Simulation summary

r2SCAN predicts that TiCo5Bi (P3) has a heat of formation of -0.06 eV atom⁻¹.
r²SCAN+rVV10 predicts that Li5 Sb1 Te1 (I4₁md, tetragonal) has a heat of formation of -0.90 eV atom⁻¹.
r2SCAN gives Cu4MoO5 (P2) (no spin) a heat of formation of -1.10 eV atom⁻¹.
r2SCAN gives Au3 F4 Ir1 O1 (P1, triclinic) a heat of formation of -0.95 eV atom⁻¹.
r²SCAN+U gives Fe2 Mo1 O6 (P1̄, triclinic) a heat of formation of -1.69 eV atom⁻¹.
r2SCAN gives TlCuF3 (I4/mcm) a heat of formation of -1.91 eV atom⁻¹.
r²SCAN+U gives Fe2 Mn1 O4 (P3m1, trigonal) a heat of formation of -1.73 eV atom⁻¹. Measurements on Fe2 Mn1 O4 (cubic, Fd-3m) find a formation enthalpy of -1226 kJ/mol (298 K).
r²SCAN+rVV10 predicts that Ir4OS7 (P2/m) has a heat of formation of -0.51 eV atom⁻¹.
r2SCAN predicts that Sc4Ni2In3Si (Amm2) has a heat of formation of -0.60 eV atom⁻¹.
r²SCAN+U gives Fe2 Ga2 O8 V1 (P2₁/m, monoclinic) a heat of formation of -2.03 eV atom⁻¹.
r2SCAN gives LaSnTaO6 (P21/c) a heat of formation of -2.96 eV atom⁻¹.
r2SCAN gives N5 Sc2 Ta1 Zr1 (P1̄, triclinic) a heat of formation of -1.79 eV atom⁻¹.